Computed values

| formula | space group | case | theory | remark | result |
|---|---|---|---|---|---|
| Pt₂CuGa | P4/mmm | Au_Pt, 25% Au | MS-B86bl | - | near-Fermi-level density of states (DOS, window half-width ≈ 0.4 eV) 0.257 states/eV per atom |
| LiIrBi₂O₆ | R3 | neutral V_O (next to 1 Ir), 30-atom cell | LDA | - | near-Fermi-level density of states (DOS, window half-width ≈ 0.4 eV) 0.467 states/eV per atom |
| Co3Ni | P63/mmc | W substituting for Ni, 1 in 6 | MS0 | - | near-Fermi-level density of states (DOS, window half-width ≈ 0.4 eV) 0.729 states/eV per atom; spin polarization P close to the Fermi level -45.81 %; total magnetic moment per cell 32.17 μ_B; largest single-site spin moment (m_max) 1.881 μ_B |
| HfFe₆Ga₆ | Immm | - | HSE06 | - | near-Fermi-level density of states (DOS, window half-width ≈ 0.4 eV) 0.324 states/eV per atom; spin polarization P close to the Fermi level -19.55 %; largest single-site spin moment (m_max) 2.897 μ_B |
| Ag7AuAl2Sb | Cm | - | SOGGA11 | - | near-Fermi-level density of states (DOS, window half-width ≈ 0.4 eV) 0.296 states/eV per atom |
| ZrNi4Ga | F-43m | neutral Zr vacancy, 24-atom cell | OFR2 | - | near-Fermi-level density of states (DOS, window half-width ≈ 0.4 eV) 0.798 states/eV per atom |
| Ba₂WAlO₆ | I4/mmm | - | r²SCAN | - | near-Fermi-level density of states (DOS, window half-width ≈ 0.4 eV) 0.461 states/eV per atom |
| TiPd₂Zn | I4/mmm | Nb_Ti, 1 in 8 | HSE06 | doubtful: the average over energy may be far from the value at the Fermi level itself, and can even change the other way | near-Fermi-level density of states (DOS, window half-width ≈ 0.4 eV) 0.394 states/eV per atom |
| antiperovskite Ti₃AlC | - | As_Al, 25% As | PBEsol+SOC | - | near-Fermi-level density of states (DOS, window half-width ≈ 0.4 eV) 0.704 states/eV per atom |
| Heusler NbCo2Al | Fm-3m | Cd substituting for Co, 6.25% Cd | r²SCAN | - | near-Fermi-level density of states (DOS, window half-width ≈ 0.4 eV) 0.271 states/eV per atom; spin polarization P close to the Fermi level 34.39 %; total magnetic moment per cell 15.81 μ_B; largest single-site spin moment (m_max) 1.281 μ_B |
| NbFe₂Pd | P4/mmm | neutral Fe_Nb, 32-atom cell | BEEF-vdW | - | near-Fermi-level density of states (DOS, window half-width ≈ 0.4 eV) 0.822 states/eV per atom; spin polarization P close to the Fermi level -78.26 %; total magnetic moment per cell 28.67 μ_B; largest single-site spin moment (m_max) 2.901 μ_B |
| Ni₃B | Cmcm | Co_Ni (14-fold site), 1 in 18 | HSEsol | - | near-Fermi-level density of states (DOS, window half-width ≈ 0.4 eV) 0.375 states/eV per atom; spin polarization P close to the Fermi level -4.90 %; total magnetic moment per cell 2.473 μ_B; largest single-site spin moment (m_max) 1.891 μ_B |
| TaMn₄Ru | F4̄3m | - | GGA-PBEsol | - | near-Fermi-level density of states (DOS, window half-width ≈ 0.4 eV) 1.206 states/eV per atom |
| ordered Hf₀.₅Zr₀.₅S₁.₅Te₀.₅ | P3̄m1 | neutral V_Zr, 36-atom cell | HSE06+D3(BJ) | - | near-Fermi-level density of states (DOS, window half-width ≈ 0.4 eV) 0.093 states/eV per atom |
| TiNb2Ru4Al | R-3m | neutral Nb-on-Ti antisite, 32-atom cell | HSE06 | - | near-Fermi-level density of states (DOS, window half-width ≈ 0.4 eV) 0.282 states/eV per atom |
| LaTe2S | - | neutral La vacancy in a sheet, 32-atom cell | GGA-PBEsol | - | near-Fermi-level density of states (DOS, window half-width ≈ 0.4 eV) 0.361 states/eV per atom |